a freestanding HfO2 membrane with (100) faces and 6 cation layers, derived from the centrosymmetric Pbcn polymorph (indexed in a 4.9 × 5.7 × 5.2 Å basis, double-sided HF adsorption, 1 per side per 30 Å² cell) was studied in PBEsol on r2SCAN+rVV10 geometries (remark: not checked against measurements; sensitive to the arrangement of H), where its magnitude of the difference between its faces' vacuum levels equals 0.01 eV. Within r2SCAN+rVV10, the reaction Si-H* + SiMe3(NMe2) → Si-SiMe3* + HNMe2 (ligand exchange on a hydrogen-ended surface) on (2×1)-reconstructed Si0.5Ge0.5(100) surface with each dimer atom capped by a single hydrogen atom (lateral cell area of 1.22 nm²) (remark: one random arrangement of the alloy) is found to have a zero-point correction to the activation barrier (from the adsorbed state) of 0.11 eV, a zero-point correction to the transition-state energy (relative to the separated reactants) of 0.11 eV, a zero-point correction to the adsorption energy before reaction of 0.01 eV and a zero-point correction to the reaction energy (from the separated reactants to the separated products) of 0.12 eV. Within ωB97M(2)//PBE0-D3(BJ), the gas-phase reaction SiH3Me + H2O → SiH3(OH) + CH4 (remark: not checked against measurements; the barrier from the reactants' complex may be much higher) is found to have an activation enthalpy at 298 K (one step, from separated reactants) of 195.4 kJ/mol. polar orthorhombic (Pca21) ZrO2 with uncompensated vacancies on 1.56% of the O sites ((111) film at 0% biaxial strain, Zr32O63 cell, single domain, axis 1 the long one and 3 along the polarization as counted from fluorite) was studied in DFT-LDA (remark: not checked against measurements), where its elastic constant C11 equals 399 GPa, its elastic constant C22 equals 385 GPa, its elastic constant C33 equals 351 GPa, its elastic constant C23 equals 128 GPa, its elastic constant C13 equals 128 GPa and its elastic constant C12 equals 167 GPa. Within RPBE//r2SCAN+rVV10, the reaction TiCl4 → TiCl3* + Cl* (dissociative adsorption) on bare Ru(0001) (1.01 nm² cell) (remark: not checked against measurements; other bonds change too) is found to have a reaction energy (from the separated reactants to the product) of -0.94 eV. Within DFT (r2SCAN), interstitial H adjacent to a Li dopant on a Zn site (H_i–Li_Zn) in InGaZnO4 (#10) (Ga and Zn ordered in rows, charge 0, C1 symmetry, local vibrational mode: the 3rd highest of 3, a bend or wag of H across its bond to O) is found to have an isotope shift of the harmonic wavenumber (D in place of the defect's H) of -270.1 cm-1, a harmonic H/D wavenumber ratio (D in place of the defect's H) of 1.348 and an isotope shift of the harmonic wavenumber (¹⁸O in place of ¹⁶O at an O 1.00 Å from the defect's H) of -2.8 cm-1. The reaction Si-H* + BuSH → Si-SBu* + H2 (BuSH = butanethiol) on Si(100)-(2×1) with two H per dimer, one on each dimer atom (1.18 nm² supercell, gas pressure 10 Pa) was studied in transition-state theory on r2SCAN+rVV10 (remark: this method missed its lab check on sticking probabilities; with estimated vibrations), where its log10 of the prefactor of the reaction from the adsorbed state in s⁻¹ (250 °C) equals 12.0 and its log10 of the rate constant of the reaction from the adsorbed state in s⁻¹ (250 °C) equals -2.8. The reaction Hf(CO)2* + 4 F* → Hf vacancy + HfF4(CO)2(g) at a top Hf atom (originally bonded to 6 F) on amorphous form of HfF4 (A = 1.39 nm² per surface cell) was studied in HSE06-D3(BJ)//r2SCAN+rVV10 (remark: not checked against measurements; a state may be metastable; one site of one small amorphous model), where its desorption energy of the etch product equals 2.63 eV. Within harmonic transition-state theory on RPBE//rev-vdW-DF2, the reaction Al(C2H5)2(acac)* → Al(C2H5)(acac)* + C2H5* on Al-terminated θ-CuAl2(001) (acac: acetylacetonate) is found to have a log10 of the forward rate constant in s⁻¹ (200 °C) of 4.6, a log10 of the forward rate constant in s⁻¹ (300 °C) of 6.0, a log10 of the forward rate constant in s⁻¹ (400 °C) of 7.1, a log10 of the backward rate constant in s⁻¹ (300 °C, per site at unit coverages) of 1.9 and a log10 of the reaction probability per collision from the gas (300 °C) of -13.0. Mg_i in amorphous AlN (charge state +2, averaged over the lowest-energy site in each cell) was studied in DFT (r2SCAN) (remark: this method missed its lab check; a learned potential made the glass), where its distance from Mg to its nearest atom equals 2.00 Å. Within transition-state theory on ωB97M-V//PBE0-D3(BJ), the gas-phase reaction SiH3Cl + NH3 → SiH2Cl(NH2) + H2 (remark: not checked against measurements; the barrier from the reactants' complex may be much higher) is found to have a log10 of the rate per molecule in s⁻¹ under 100 Pa of the co-reactant (200 °C) of -12.4, a log10 of the rate per molecule in s⁻¹ under 100 Pa of the co-reactant (300 °C) of -9.7 and a log10 of the rate per molecule in s⁻¹ under 100 Pa of the co-reactant (400 °C) of -7.8. Within DD-r2SCAN, an O monovacancy adjacent to a Cu dopant on a Zn site (V_O–Cu_Zn) in zincite (ZnO) (lowest-energy structure taken separately for each charge) (remark: not checked against measurements) is found to have a lowest principal value of the elastic dipole (positive if it expands the crystal) (charge +2, Fermi level at the valence band top) of 8.6 eV, a middle principal value of the elastic dipole (positive if it expands the crystal) (charge +2, Fermi level at the valence band top) of 14.1 eV and a highest principal value of the elastic dipole (positive if it expands the crystal) (charge +2, Fermi level at the valence band top) of 15.9 eV. the reaction BC* → B* + C* on Si-terminated C54-TiSi2(111) was studied in harmonic transition-state theory on RPBE//rev-vdW-DF2 (remark: the saddle has no imaginary mode on a rigid slab; the surface itself rearranges), where its log10 of the forward rate constant in s⁻¹ (200 °C) equals -4.5, its log10 of the forward rate constant in s⁻¹ (300 °C) equals -1.4 and its log10 of the forward rate constant in s⁻¹ (400 °C) equals 0.8. Within r2SCAN+rVV10//rev-vdW-DF2, the reaction of adsorbed MoO2F2 with adsorbed AlH2 to form adsorbed AlH2F and MoO2F on Mo(110) (remark: this method puts whole depositions too far uphill) is found to have a reaction energy (each species adsorbed separately) of -1.14 eV. gaseous TiMe⁻ (triplet, anion of: methyltitanium) was studied in ωB97X-D3(BJ), where its zero-point energy equals 0.876 eV, its lowest harmonic wavenumber equals 366 cm-1 and its highest harmonic wavenumber equals 3024 cm-1. Bis(ethylcyclopentadienyl)ruthenium adsorbed on a full inhibitor layer of butyltrihydroxysilane (bound by Si(nBu)(OH)3 + NH2* → SiC4H11O3* + NH3; 3.4 per nm²) on NH2/NH-terminated amorphous Si3N4 (4.3 NH2/nm², 4.3 NH/nm²) (slab cell with a surface area of 1.16 nm²) was studied in transition-state theory on optB88-vdW//r2SCAN+rVV10 (remark: not checked against measurements; one patch of a glass that a learned potential made; the slab has a lower form; with estimated vibrations), where its Arrhenius activation energy of molecular desorption (250 °C) equals 1.13 eV, its log10 of the rate constant of molecular desorption in s⁻¹ (150 °C) equals 4.8, its log10 of the rate constant of molecular desorption in s⁻¹ (250 °C) equals 7.4 and its log10 of the rate constant of molecular desorption in s⁻¹ (350 °C) equals 9.1. the gas-phase ligand exchange WH2Cp2 + Al(CH3)3 → WH2(CH3)Cp + Al(CH3)2Cp was studied in transition-state theory with Eckart tunneling on r2SCAN-D4//ωB97X-D3(BJ) (remark: not checked against measurements; part of the path wasn't followed, so the barrier may be higher), where its log10 of the rate constant in cm³ molecule⁻¹ s⁻¹ (100 °C, high-pressure limit) equals -37.0, its log10 of the rate constant in cm³ molecule⁻¹ s⁻¹ (200 °C, high-pressure limit) equals -32.2, its log10 of the rate constant in cm³ molecule⁻¹ s⁻¹ (300 °C, high-pressure limit) equals -29.4 and its log10 of the rate constant in cm³ molecule⁻¹ s⁻¹ (400 °C, high-pressure limit) equals -27.4. Within DFT (r2SCAN), a Ga atom (bonded to 6 O; 3.68 Å from the defect) at interstitial H (charge -1; as a hydroxyl; nearest metals In at 2.4 Å, In at 2.5 Å, Ga at 2.8 Å, In at 2.9 Å and In at 3.0 Å) in amorphous In-Ga-O with In:Ga = 1:1 (remark: not checked against measurements; a learned potential made the glass; it may ionize in a larger cell; metals trap two of the electrons, and in HSE06 such forms are almost never as stable as charge +1; includes a lasting rearrangement of the glass; without the cell's charged background, about 0.2 eV higher per unit of positive charge; with the core hole its sign may differ) is found to have an initial-state Ga 1s binding-energy shift (relative to its element's mean in the defect-free film) of -0.10 eV and an initial-state Ga 1s binding-energy shift (relative to the same atom without the defect) of -0.24 eV. the reaction Rh(CH2CHCHCH2)Cp(g) + 1/2 CH3CH(CH3)OH(g) → Rh(s) + CpH(g) + 1/2 CH3C(CH2)OH(g) + CH2CHCHCH2(g) was studied in ωB97M-V with measured sublimation enthalpies (remark: this method missed its lab check), where its reaction enthalpy at 298 K equals 0.07 eV. Within ωB97M-V//ωB97X-D3(BJ), gaseous Ni(EtCp)H (name: (ethylcyclopentadienyl)hydridonickel) (remark: spin-contaminated) is found to have a C 2p share of the orbital emptied by vertical ionization of 70 %, a Ni 3d share of the orbital emptied by vertical ionization of 12 %, a H 1s share of the orbital emptied by vertical ionization of 8 %, a Ni 4s share of the orbital emptied by vertical ionization of 8 % and a root-mean-square radius of the orbital emptied by vertical ionization of 2.0 Å. the aqueous cleavage of the Si-F bond of Si(OH)2F-F by water (3 further explicit waters, in pure water, associative path) was studied in PBE0-D3(BJ)/SMD//B3LYP-D4 (remark: this method missed its lab check; the change with temperature is unreliable), where its log10 of the Eyring rate per bond in s⁻¹ (80 °C, in pure water) equals 5.0 and its log10 of the Eyring rate per bond in s⁻¹ (160 °C, in pure water) equals 4.8. Within ωB97M-V//ωB97X-D3(BJ), the gas-phase dissociation AlCl(NHMe) → Al(NHMe) + Cl (remark: not checked against measurements) is found to have a bond dissociation energy at 0 K of 3.21 eV. Within ωB97M-V//ωB97X-D3(BJ), gaseous AlH2 (name: aluminium dihydride) is found to have a Al 3p share of the orbital emptied by vertical ionization of 52 %, a Al 3s share of the orbital emptied by vertical ionization of 24 %, a H 1s share of the orbital emptied by vertical ionization of 17 %, a share of the orbital emptied by vertical ionization that lies outside the free atoms' occupied shells of 7 % and a root-mean-square radius of the orbital emptied by vertical ionization of 1.7 Å. Within HSE06-D3(BJ)//r2SCAN+rVV10, the reaction [C4H9O3P]H* + Ru(EtCp)2 → [C4H9O3P]Ru(EtCp)* + EtCpH (Ru(EtCp)2 = bis(ethylcyclopentadienyl)ruthenium) at a full inhibitor layer of butylphosphonic acid (bound by BuPO3H2 + OH* → PC4H10O3* + H2O; 3.4 per nm²) on amorphous TiO2 film surface with an areal OH density of 4.1/nm² (slab cell with a surface area of 1.46 nm²) (remark: not checked against measurements; one patch of a glass that a learned potential made) is found to have a transition-state energy (relative to the separated reactants) of 2.02 eV, an activation barrier (from the adsorbed state) of 2.93 eV, a reaction energy (from the separated reactants to the adsorbed products) of 0.59 eV and a reaction energy (from the separated reactants to the separated products) of 1.76 eV. Within harmonic transition-state theory on rev-vdW-DF2, the bond scission of adsorbed SiH2CH3 that gives CH3* and SiH2* on the Si-terminated (10-12) surface of TaSi2 (remark: this method missed its lab check on barriers) is found to have a log10 of the forward rate constant in s⁻¹ (200 °C) of 1.7, a log10 of the forward rate constant in s⁻¹ (300 °C) of 3.7, a log10 of the forward rate constant in s⁻¹ (400 °C) of 5.1 and a log10 of the backward rate constant in s⁻¹ (300 °C, per site at unit coverages) of 3.8. Within LAK + Landauer transport, C interstitial at the asymmetric Σ27 (1 -4 1)/(-11 -4 5) grain boundary in fcc Cu (35.4° misorientation) (site ranked 3 of 65 by stability with a machine-learned interatomic potential (1 = most stable), 1.23 solute atoms/nm²) (remark: the same calculation in r2SCAN missed its lab check on pure metals' clean boundaries) is found to have a specific resistance added to the clean boundary's of 0.108 fΩ m², a specific resistance of 0.279 fΩ m², a mean electron reflection probability of 24.0 % and a Landauer conductance per area of 0.8580 ×10¹⁵ S/m². the vapor-phase elimination of atomic Br from IrCl2Br2 to give IrCl2Br was studied in PBE0-D3(BJ)//ωB97X-D3(BJ) (remark: not checked against measurements; a ground state's spin is unsure), where its bond dissociation energy at 0 K equals 1.81 eV. A random atom in amorphous indium gallium zinc oxide with an atomic ratio of In:Ga:Zn = 4:2:3 (defectless) was studied in r2SCAN ΔSCF (remark: not checked against measurements; a learned potential made the glass), where its core-level Ga 2p binding-energy shift (relative to its element's mean in the defect-free film, mean over 12 sites) equals -0.08 eV, its core-level Ga 2p binding-energy shift (relative to its element's mean in the defect-free film, lowest of 12 sites) equals -0.59 eV, its core-level Ga 2p binding-energy shift (relative to its element's mean in the defect-free film, highest of 12 sites) equals 0.28 eV, its scatter (1σ) of the core-level Ga 2p binding-energy shift (over 12 sites) equals 0.26 eV, its core-level Ga 2p binding-energy shift (relative to its element's mean in the defect-free film, mean over the 9 sites where it's bonded to 4 O) equals -0.10 eV and its core-level Ga 2p binding-energy shift (relative to its element's mean in the defect-free film, mean over the 3 sites where it's bonded to 5 O) equals -0.02 eV. Mn on In's site in zinc-blende InP (F-43m) (charge -1, 5 unpaired electrons, no free-carrier scattering, 1e20 defects/cm³) was studied in r2SCAN + T-matrix and Boltzmann transport (remark: this method missed its lab check on dopants that give free carriers; the defect's scattering is probably a little low; leaves out scattering by the defect's spin or reorientation; the change in the bonds probably reaches beyond the atoms calculated), where its lattice thermal conductivity at 300 K (with only the defect's force-constant change) equals 47.6 W/(m K). Within PBE0-D3(BJ)//ωB97X-D3(BJ) (ωB97X-V for some structures), the homogeneous gas reaction WOF4 + CH3OH → W(CH3O)(OH)F4 (addition route) (remark: not checked against measurements) is found to have an activation enthalpy at 298 K (from separated reactants, singlet path) of 39.5 kJ/mol. Within PBE0-D3(BJ)/SMD//B3LYP-D4 with no outer waters, the aqueous conversion of [TiO(C3H4O4)(H2O)4]²⁺ (distorted octahedral, singlet, ligand bound by 1 carboxyl O, protonated at carboxyl O ×2) to [Ti(C3H3O4)(OH)(H2O)3]²⁺ (octahedral, singlet, ligand bound by 2 carboxyl O, protonated at carboxyl O) (balanced by liquid water; ligand, in any protonation state: malonate) (remark: not checked against measurements) is found to have a standard Gibbs energy change at 25 °C of 3.9 kJ/mol. tBuCOOH adsorbed on bare TiN(100) (adsorbed without dissociation, 0.86/nm²) was studied in rev-vdW-DF2 (remark: at best metastable, as a reacted form is lower in r2SCAN+rVV10), where its shortest bond from adsorbate O to surface Ti equals 2.00 Å.